First-principles data

crystal & space group & functional & saturation magnetization [T] & degree of spin polarisation at the Fermi energy [%] \\
\hline
Gd6H2C3O & C2/m & r2SCAN & 2.60 & 64 \\